DFT results

Task: estimate the DFT (r2SCAN) result for tetragonal As$_{2}$In$_{5}$P$_{2}$Sb (I$\bar{4}$m2).
Answer: ΔH$_{f}$ -0.33 eV per atom

Task: estimate the DFT (r2SCAN) result for tetragonal Rh$_{4}$NiRuAl$_{6}$ intermetallic (I4/mmm).
Answer: ΔH$_{f}$ -1.03 eV per atom